DFT results

formula; symmetry; system; theory; remark; result
Zr₂VSe₆; -; bromine incorporated on the selenium sublattice (Br_Se) in a sheet, 1 in 24; r²SCAN; doubtful; total magnetization of the cell 5.358 μ_B
Ti2WRu; P4/mmm; -; PBEsol; -; θD from the mean sound velocity 400.8 K
ordered Ta₀.₇₅Nb₀.₂₅Au₂; Immm; -; r²SCAN; -; "mass per unit volume 17.86 g cm⁻³; mean nearest-neighbour (NN) spacing 2.702 Å; lattice parameter along the a axis 4.650 Å; unit-cell parameter b 8.057 Å; lattice constant c 10.98 Å; mean bond length at the Nb site for 14-fold coordination 2.977 Å"
BiInSb₂Se₆; Cm; -; HSE06+D3; -; average layer spacing d_avg 9.697 Å
FeRh₂Pt; I-4m2; (100) facet, 5.7 Å film; r²SCAN; -; "density of states within about 0.2 eV of the Fermi energy 0.933 states/eV per atom; spin polarization around the Fermi energy -29.39 %; largest on-site spin moment 3.460 μ_B"
ZrSSe; Pmn21; Te substituting for S (site 2 of 2), 25% Te; r²SCAN+D3(BJ); -; calculated HOMO-LUMO energy gap ΔEHL 0.040 eV
InB₂As₃; Imm2; -; PBEsol; doubtful: it relaxed to a cell whose proportions differ from the given one's by over 8%; θD from the mean sound velocity 420.0 K
Ge₅Si₂; Imma; neutral silicon vacancy defect (VSi), 28-atom cell; r²SCAN; -; calculated HOMO-LUMO energy gap ΔEHL 0.000 eV
HfSnS₂Te₂; P3m1; neutral sulfur vacancy defect (VS) (next to 3 Hf), 24-atom cell, from the pure elements; r²SCAN+D3(BJ); -; formation enthalpy 4.88 eV
Fe₁₀O₁₁; P-1; cobalt incorporated on the iron sublattice (CoFe) (site 3 of 5), 1 in 20; PBEsol; not the ground state; substitutional energy 0.62 eV
CsRbAgP; Ama2; -; HSE06; -; "mass per unit volume 4.375 g cm⁻³; mean nearest-neighbour (NN) spacing 3.027 Å; lattice parameter along the a axis 6.327 Å; unit-cell parameter b 8.014 Å; lattice constant c 10.70 Å; mean bond length at the Ag site for 2-fold coordination 2.454 Å"
In5AsSb4; R-3m; (11-20) surface, 4.2 Å film; HSE12s; doubtful: it includes the strain energy of another functional's geometry; surface energy 0.24 J/m²